First-principles data

| Formula | Space group | Theory | Result |
|---|---|---|---|
| Ga$_2$AlP$_3$ | P3m1 | GW (G0W0@PBE) | theoretical VBM–CBM gap 2.21 eV |
| SiGe | R-3m | GFN1-xTB (tight binding) | bulk elastic modulus 78 GPa |
| InBi | R-3m | PBEsol | electronic DOS in a window of about ±0.2 eV centered on the Fermi energy 0.563 states/eV per atom; ΔE relative to P4/nmm 67.52 meV per atom |
| Mg$_3$CdZn$_2$Se$_6$ | P3m1 | PBE0@PBE | theoretical min. direct gap 2.899 eV |